{"compound": "(1̄11)-oriented monoclinic HfO₂ after surface hydroxylation (2.3 × 10¹⁴ terminal and 2.3 × 10¹⁴ bridging OH groups/cm²)", "system": "surface Hf atom (bonded to 6 O, and to N of the adsorbate; 1.5 Å below the adsorbate-free surface's top heavy atom) beside the adsorbed product of the step O-H* + O-Hf(NMe2)3* → (O)2Hf(NMe2)2* + HNMe2 (earlier: Hf(NMe2)4 binds at O-H and loses NMe2 as HNMe2), coverage 0.76 per nm²", "method": "r²SCAN ΔSCF on r²SCAN+rVV10 geometries", "remark": "its lab check passed, but had no case like this; the product may have lower forms; less sure for a transition metal in a compound", "binding energy offset of the hafnium 4f7/2 photoemission peak from the substrate's own peak [eV]": -0.07, "initial-state term of ΔEB(Hf 4f7/2) relative to the substrate line [eV]": -0.06, "final-state relaxation term in BE(Hf 4f7/2) − BE(substrate Hf 4f7/2) [eV]": -0.01}